ordered NbAs₀.₁₂₅P₀.₈₇₅ in Cmm2, ε_biax = +0.8% in the (010) plane / HSE12s / density of states within about 0.4 eV of the Fermi level: 0.146 states/eV per atom / energy relative to the unstrained cell: 2.130 meV/atom / mean in-plane stress, positive in tension: 2.656 GPa
ordered NbS₁.₇₅Se₀.₂₅ in Cm / r²SCAN / density of states within about 0.4 eV of the Fermi level: 0.632 states/eV per atom
ScBiSe in P4/nmm / rev-vdW-DF2 / density of states within about 0.4 eV of the Fermi level: 0.514 states/eV per atom
RhCu₅Nb₆ in C2/m / HSE06 / density of states within about 0.4 eV of the Fermi level: 0.568 states/eV per atom / energy of mixing from NbRh and NbCu in the P2/m structure: -5.290 meV/atom
GaAlPd₂Te₈ in P1̄ / SG4 / density of states within about 0.4 eV of the Fermi level: 0.459 states/eV per atom
In2Al2N3As in Cm / OFR2 / density of states within about 0.4 eV of the Fermi level: 0.141 states/eV per atom
Ni₈MoCr in P4/m / MS-B86bl / density of states within about 0.4 eV of the Fermi level: 1.187 states/eV per atom
Si3P4 in Fd-3m / PBEsol (remark: doubtful) / density of states within about 0.4 eV of the Fermi level: 0.377 states/eV per atom
Sn₇Pd₅ in I4mm, uniaxial strain ε = -3% along [100] / optB88-vdW / density of states within about 0.4 eV of the Fermi level: 0.384 states/eV per atom
Pd₆InCd₂MgSi₂ in R3m / PBEsol / density of states within about 0.4 eV of the Fermi level: 0.362 states/eV per atom / shear modulus (Hill average): 46.70 GPa / Young's modulus (Hill average): 126.4 GPa / elastic constant C11: 202.2 GPa / elastic constant C12: 107.1 GPa / elastic constant C13: 106.6 GPa
Pt₄Ru₂Sc₅Zr in I4/mmm / SG4 / density of states within about 0.4 eV of the Fermi level: 0.558 states/eV per atom / energy of mixing from Sc3RuPt2 and Zr3RuPt2 in the P4/mmm structure: 19.72 meV/atom
Ni₅Si in Cmmm / r²SCAN / density of states within about 0.4 eV of the Fermi level: 0.803 states/eV per atom / spin polarisation near the Fermi level: -44.92 % / highest zone-centre vibration of the computed cell: 339.5 cm⁻¹ / largest spin moment on one atom: 0.450 μB
ReWMoS₅Te in Cm / r2SCAN+D3(BJ) / density of states within about 0.4 eV of the Fermi level: 0.314 states/eV per atom / highest zone-centre vibration of the computed cell: 423.0 cm⁻¹ / energy of mixing from Mo2ReS5Te and W2ReS5Te in the Cm structure: -7.793 meV/atom
Al₄GaInN₄P₂ in Cm / HSE12s / density of states within about 0.4 eV of the Fermi level: 0.039 states/eV per atom / energy of mixing from InAl2N2P and GaAl2N2P in the P3m1 structure: -1.179 meV/atom
ScW5 in P2/m / WC / density of states within about 0.4 eV of the Fermi level: 0.680 states/eV per atom
Hg₃LaSi in Fmm2 / LDA / density of states within about 0.4 eV of the Fermi level: 0.335 states/eV per atom